tetragonal SrZrO3 in I4/mcm
functional: r2SCAN
crystal density: 5.396 g/cm^3
mean nearest-neighbour (NN) spacing: 2.198 Å
a-axis length: 5.778 Å
c-axis lattice parameter: 8.365 Å
d_min(Zr–any atom): 2.091 Å
observed: density = 5.3 g/cm³ (tetragonal perovskite, 1173 K, theoretical density), a = 5.85, c = 8.295 Å (tetragonal, high-temperature form, above 900 C)

ordered HfNiGe0.5Si1.5 in Pm
functional: SevenNet-l3i5 (machine-learned potential)
remark: doubtful: it relaxed to a cell whose proportions differ from the given one's by over 8%
GH: 40.98 GPa
polycrystalline Young's modulus (Hill): 111.8 GPa

Ni5 Te8 in C2/m
functional: PBE
electronic density of states near the Fermi level (within about 0.4 eV): 0.613 states/eV per atom

Bi1 Sb1 Se3 in R3m
functional: PET-MAD-S 1.6+D3(BJ) (machine-learned potential)
C44: 21.84 GPa